Task: estimate the r²SCAN molecular dynamics result for the recoil ejection of O from the surface of Pt(111), with a quarter layer of O in fcc hollows (2×2) (outermost O atom with 3 O-Pt bonds to the surface, 4.428 eV recoil along the outward surface normal, 1.07 nm² cell, 0 K, single trajectory).
Answer: normal kinetic energy of the O atom at 7.76 fs 3.10 eV, normal kinetic energy of the O atom at 18.26 fs 1.33 eV, normal kinetic energy of the O atom at 34.55 fs 0.55 eV and normal kinetic energy of the O atom at 55.55 fs 0.28 eV

Q: What does HSE06 on r²SCAN geometries give for an O atom (bonded to 3 Ga; 2.59 Å from the defect) at interstitial H (charge -1; as H on metal; nearest metals Ga at 1.5 Å, Ga at 2.4 Å, Ga at 3.1 Å, Ga at 3.2 Å and Ga at 3.3 Å) in amorphous Ga2O3 (remark: such values missed their lab check; a learned potential made the glass; usually not the lowest form at this charge)?
A: The NQCC C_Q for ¹⁷O is 5.62 MHz.

Task: estimate the PBE0-D3(BJ)/SMD//B3LYP-D4 result for aqueous-phase scission of the aluminum–nitrogen bond in AlCl2(H2O)-NHAl(OH)2(H2O) (a molecular model for AlN) by the HF2⁻ ion (extra explicit waters: 3, etchant: 1 M, path: new group binds to the metal first) (remark: this method missed its lab check; includes the metal's uptake of water; the metal may hold too few waters; forms with a further bridge, which can be much lower, were left out).
Answer: ΔG_PC relative to isolated reactants (T = 25 °C) -94.5 kJ/mol

Q: What does HSE06 give for O on N's site next to Zr on Al's site in wurtzite AlN [P63mc] (charge +1, spin 1/2, about Cs symmetry, nucleus: Zr with 4 N at 2.04 to 2.69 Å and 1 O at 2.20 Å, part of the defect and with the most spin)?
A: The ∫(ρ↑ − ρ↓) dV over the atom's Voronoi cell is 0.647 electrons, the N_s↑ − N_s↓ in the atom's PAW sphere is 0.044 electrons, the integrated p spin density inside the atomic PAW sphere is -0.002 electrons, the atomic d spin population ρ_d (PAW sphere) is 0.456 electrons and the f-orbital spin population in the atom's PAW sphere is 0.001 electrons.

Task: estimate the r2SCAN result for a recoiling As atom in InGaAs2 (CuAu-ordered zinc blende structure, bonded to 2 Ga and 2 In, 144-atom cell at 0 K, kicked about 3° off [1-11], 5° from pointing at a bonded neighbour, on a line that passes 0.2 Å from the Ga atom 2.5 Å ahead, one trajectory after a recoil of 9.95 eV) (remark: not checked against measurements).
Answer: stored energy of the relaxed damage 4.66 eV

Q: What does r2SCAN give for an O atom (neighbours Ga at 1.87 Å (which has 4 O), In at 2.06 Å (4 O), In at 2.09 Å (5 O)) in amorphous oxide with a metal composition of In:Ga:Zn = 2:1:2 (defect-free quenched configuration #7) (remark: not checked against measurements; a learned potential made the glass)?
A: The O 1s binding energy shift in the initial-state approximation, relative to the O mean in the pristine film is 0.24 eV.

Q: What does r²SCAN on HSE06 geometries give for Zr-site Co (Co_{Zr}) in monoclinic ZrO2 [P2_1/c, monoclinic] (charge +1, spin 2, about C1 symmetry, nucleus: O with 1 Co at 2.08 Å and 3 Zr at 2.11 to 2.23 Å, 2.08 Å from the atom with the most spin) (remark: a lower, rearranged state exists; the ground state is unsure)?
A: The ¹⁷O quadrupolar coupling constant C_Q is -2.17 MHz and the ∫(ρ↑ − ρ↓) dV over the atom's Voronoi cell is 0.108 electrons.

Task: estimate the LAK on r²SCAN geometries result for an H atom (of a hydroxyl; nearest O at 0.967 and 2.35 Å; its O has In at 2.18 Å (which has 6 O), In at 2.19 Å (6 O)) at an O vacancy holding two H (charge +2; as one H on metal and a hydroxyl; the missing O was bonded to 1 Ga and 2 Zn; nearest metals Ga at 1.9 Å, Zn at 2.0 Å, Zn at 2.5 Å, Ga at 3.3 Å and Zn at 3.4 Å) in amorphous oxide with a metal composition of In:Ga:Zn = 1:1:2 (remark: such values missed their lab check, which had only other elements; a learned potential made the glass).
Answer: ²H NMR quadrupolar coupling parameter C_Q 0.301 MHz and quadrupole asymmetry parameter η 0.03

Q: What does r²SCAN + T-matrix and Boltzmann transport give for an Al interstitial (Al_{i}) in ZnInGaO4 [R3m, rhombohedral] (ordered host, defect charge +3, carrier scattering of phonons omitted, direction-averaged) (remark: this method missed its lab check on dopants that give free carriers; the defect's scattering is probably a little low; the real, disordered material conducts heat much less well)?
A: The defect concentration at which κ_latt(300 K) is 10% below its defect-free value is 1.2e+19 cm^-3 and the defect concentration at which κ_latt(300 K) is 50% below its defect-free value is 2.1e+20 cm^-3.

Task: estimate the RPBE//rev-vdW-DF2 result for an HEtCp molecule adsorbed on the (100) surface of rhodium (EtCpH: 1-ethylcyclopentadiene) (remark: the same calculation in rev-vdW-DF2 missed its lab check).
Answer: ΔE_ads (negative for stable adsorption) -0.78 eV and formation energy referenced to gas-phase CH4 and H2 7.17 eV

Q: What does PBEsol give for layered hexagonal AlN co-doped with 16.7 cat% Ca and 16.7 cat% Hf, held flat (in-plane cell vectors of the wurtzite phase's (0001) plane scaled by +2% biaxial strain, one special quasi-random Al32Ca8Hf8N48 cell) (remark: the same calculation in HSE06 missed its lab check)?
A: The theoretical band gap E_g (counting any defect levels) is 0.80 eV.

Task: estimate the r²SCAN+rVV10 result for the etch step F2(g) → F (on a further Ge and a further Si) + F (on the site's neighbour Si), with the surface's Ge-Si parted (the first reaction of F2 near the Ge-Si dimer bond of (*Ge)(*Si)(*SiF)GeF) on Si0.5Ge0.5(100)-(2×1), with one F on each dimer atom (at a site with one Ge that starts bonded to F at 1.75, Si at 2.40, Si at 2.47 and Ge at 2.44 Å, 1.22 nm² cell) (remark: this method missed its lab check on barriers; another bond may react more easily; one random arrangement of the alloy; the saddle may be that of another motion).
Answer: activation barrier relative to the adsorbed reactants 0.06 eV, barrier height relative to the separated reactants -0.17 eV, E_a,rev 6.54 eV and overall activation energy (maximum energy increase from any state to any subsequent state) 0.06 eV

Q: What does r2SCAN give for an O vacancy near the interface of Al2O3 on As-terminated GaAs(001) (4.7 Å into the amorphous Al2O3 from interface 1, the upper As-terminated (001) face of GaAs against Al2O3, at a site bonded to 2 Al) (remark: one site in one model; one charge is only metastable; the same calculation in HSE06 missed its lab check)?
A: The +1/0 CTL relative to the GaAs VBM is -1.17 eV.

Task: estimate the LAK on r²SCAN geometries result for a Ga atom (bonded to 4 O at 1.80 to 1.89 Å) in amorphous ternary oxide containing gallium and zinc in a mole ratio of 1 to 1 (defect-free quenched configuration #6) (remark: such values missed their lab check; a learned potential made the glass).
Answer: NQCC C_Q for Ga-71 9.1 MHz

Task: estimate the r²SCAN on HSE06 geometries result for the S-C pair (S_{O}–C_{Si}) in alpha-quartz SiO2 [P3_221, trigonal] (charge +1, spin 1/2, about C1 symmetry, nucleus: O with 2 Si at 1.61 Å, 2.88 Å from the atom with the most spin) (remark: in a test radical the isotropic part was over 25% off the all-electron value).
Answer: ¹⁷O hyperfine coupling (A_xx + A_yy + A_zz)/3 -10.5 MHz and uniaxial hyperfine constant b of the oxygen-17 nucleus (A∥ = a + 2b) -6.61 MHz

Q: What does optB88-vdW//rev-vdW-DF2 give for H2 adsorbed on Co/Si-terminated CoSi(100) precovered with 8.5 Cl per nm² (1.17 nm² cell) (remark: the same calculation in rev-vdW-DF2 missed its lab check on clean surfaces; the surface itself rearranges)?
A: The ΔE_ads (negative for stable adsorption) is -0.06 eV and the adsorption energy difference from the bare surface (positive if weaker) is 0.53 eV.